Calculated properties

AMSET without the carriers' screening of phonons (r2SCAN's bands fitted to HSE06's, with spin-orbit coupling) gives Ru2HfSi (Fm-3m) (temperature: 900, bands: hse06, carriers: electrons, doping: 19) an n-type carrier mobility at 900 K computed with AMSET of 14 cm²/(V s), an AMSET-calculated n-type mobility at 900 K along the axis with the second-highest mobility of 14 cm²/(V s), a ratio of POP to total scattering rate for electrons in the pristine crystal at T = 900 K of 82 %, an electron POP scattering rate at 900 K (undoped crystal) of 112.3 per ps, an AMSET carrier mobility at an n-type doping level of 10¹⁹ cm⁻³ and T = 900 K of 13 cm²/(V s) and an AMSET n-type conductivity at 900 K for n = 10¹⁹ cm⁻³ of 23 S/cm.
AMSET without the carriers' screening of phonons (r2SCAN's bands fitted to HSE06's, with spin-orbit coupling) predicts that AgCuB2Se4 (P222_1) (temperature: 900, bands: hse06, carriers: electrons, doping: 19) has an n-type carrier mobility at 900 K computed with AMSET of 42 cm²/(V s), an AMSET-calculated n-type mobility at 900 K along the axis with the second-highest mobility of 46 cm²/(V s), a ratio of POP to total scattering rate for electrons in the pristine crystal at T = 900 K of 93 %, an electron POP scattering rate at 900 K (undoped crystal) of 78.8 per ps, an AMSET carrier mobility at an n-type doping level of 10¹⁹ cm⁻³ and T = 900 K of 34 cm²/(V s) and an AMSET n-type conductivity at 900 K for n = 10¹⁹ cm⁻³ of 55 S/cm.
AMSET without the carriers' screening of phonons (r2SCAN's bands fitted to HSE06's, with spin-orbit coupling) gives Se2S (C2) an n-type carrier mobility at 900 K computed with AMSET of 4 cm²/(V s), an AMSET power factor at 900 K and optimal electron doping of 5.8 μW/(cm K²), a Seebeck coefficient calculated with AMSET at 900 K and an electron concentration of 10¹⁹ cm⁻³ of -496 μV K⁻¹, a ZT at optimal n-type doping (T = 900 K, assumed κ_L) of 0.42, an AMSET-calculated n-type mobility at 900 K along the axis with the second-highest mobility of 3 cm²/(V s) and an electron POP scattering rate at 900 K (undoped crystal) of 75.2 per ps.
AMSET without the carriers' screening of phonons (r2SCAN's bands fitted to HSE06's, with spin-orbit coupling) predicts that Y2GeI2 (R-3m) (temperature: 900, bands: hse06, carriers: electrons, doping: 19) has an n-type carrier mobility at 900 K computed with AMSET of 18 cm²/(V s), an AMSET-calculated n-type mobility at 900 K along the axis with the second-highest mobility of 27 cm²/(V s), a ratio of POP to total scattering rate for electrons in the pristine crystal at T = 900 K of 94 %, an electron POP scattering rate at 900 K (undoped crystal) of 211.5 per ps, an AMSET carrier mobility at an n-type doping level of 10¹⁹ cm⁻³ and T = 900 K of 17 cm²/(V s) and an AMSET n-type conductivity at 900 K for n = 10¹⁹ cm⁻³ of 47 S/cm.
AMSET without the carriers' screening of phonons (r2SCAN's bands fitted to HSE06's, with spin-orbit coupling) gives Sc6MoO12 (R-3) an n-type carrier mobility at 900 K computed with AMSET of 0.0 cm²/(V s), an AMSET power factor at 900 K and optimal electron doping of 1.2 μW/(cm K²), a Seebeck coefficient calculated with AMSET at 900 K and an electron concentration of 10¹⁹ cm⁻³ of -595 μV K⁻¹, a ZT at optimal n-type doping (T = 900 K, assumed κ_L) of 0.11, an AMSET-calculated n-type mobility at 900 K along the axis with the second-highest mobility of 0.0 cm²/(V s) and an electron POP scattering rate at 900 K (undoped crystal) of 17.6 per ps.
AMSET without the carriers' screening of phonons (r2SCAN's bands fitted to HSE06's, with spin-orbit coupling) gives Ag3Ge2Si3P6 (I-43m) (temperature: 900, bands: hse06, carriers: electrons, doping: 19) an n-type carrier mobility at 900 K computed with AMSET of 154 cm²/(V s), an AMSET-calculated n-type mobility at 900 K along the axis with the second-highest mobility of 154 cm²/(V s), a ratio of POP to total scattering rate for electrons in the pristine crystal at T = 900 K of 96 %, an electron POP scattering rate at 900 K (undoped crystal) of 30.0 per ps, an AMSET carrier mobility at an n-type doping level of 10¹⁹ cm⁻³ and T = 900 K of 117 cm²/(V s) and an AMSET n-type conductivity at 900 K for n = 10¹⁹ cm⁻³ of 191 S/cm.
AMSET without the carriers' screening of phonons (r2SCAN's bands fitted to HSE06's, without spin-orbit coupling) predicts that Ra3GaN3 (Pnma) (temperature: 900, bands: hse06, carriers: electrons, doping: 19) has an n-type carrier mobility at 900 K computed with AMSET of 25 cm²/(V s), an AMSET-calculated n-type mobility at 900 K along the axis with the second-highest mobility of 28 cm²/(V s), a ratio of POP to total scattering rate for electrons in the pristine crystal at T = 900 K of 97 %, an electron POP scattering rate at 900 K (undoped crystal) of 274.0 per ps, an AMSET carrier mobility at an n-type doping level of 10¹⁹ cm⁻³ and T = 900 K of 23 cm²/(V s) and an AMSET n-type conductivity at 900 K for n = 10¹⁹ cm⁻³ of 37 S/cm.
AMSET without the carriers' screening of phonons (r2SCAN's bands fitted to HSE06's, with spin-orbit coupling) predicts that BePo (P6_3mc) (temperature: 900, bands: hse06, carriers: electrons, doping: 19) has an n-type carrier mobility at 900 K computed with AMSET of 72 cm²/(V s), an AMSET-calculated n-type mobility at 900 K along the axis with the second-highest mobility of 69 cm²/(V s), a ratio of POP to total scattering rate for electrons in the pristine crystal at T = 900 K of 67 %, an electron POP scattering rate at 900 K (undoped crystal) of 42.1 per ps, an AMSET carrier mobility at an n-type doping level of 10¹⁹ cm⁻³ and T = 900 K of 49 cm²/(V s) and an AMSET n-type conductivity at 900 K for n = 10¹⁹ cm⁻³ of 78 S/cm.
AMSET without the carriers' screening of phonons (r2SCAN's bands fitted to HSE06's, with spin-orbit coupling) gives MgTe (R-3m) (temperature: 900, bands: hse06, carriers: electrons, doping: 19) an n-type carrier mobility at 900 K computed with AMSET of 13 cm²/(V s), an AMSET-calculated n-type mobility at 900 K along the axis with the second-highest mobility of 16 cm²/(V s), a ratio of POP to total scattering rate for electrons in the pristine crystal at T = 900 K of 97 %, an electron POP scattering rate at 900 K (undoped crystal) of 291.1 per ps, an AMSET carrier mobility at an n-type doping level of 10¹⁹ cm⁻³ and T = 900 K of 13 cm²/(V s) and an AMSET n-type conductivity at 900 K for n = 10¹⁹ cm⁻³ of 20 S/cm.
AMSET without the carriers' screening of phonons (r2SCAN's bands fitted to HSE06's, with spin-orbit coupling) gives Ag2InAlO4 (P-3m1) an n-type carrier mobility at 900 K computed with AMSET of 16 cm²/(V s), an AMSET power factor at 900 K and optimal electron doping of 3.3 μW/(cm K²), a Seebeck coefficient calculated with AMSET at 900 K and an electron concentration of 10¹⁹ cm⁻³ of -305 μV K⁻¹, a ZT at optimal n-type doping (T = 900 K, assumed κ_L) of 0.25, an AMSET-calculated n-type mobility at 900 K along the axis with the second-highest mobility of 14 cm²/(V s) and an electron POP scattering rate at 900 K (undoped crystal) of 228.4 per ps.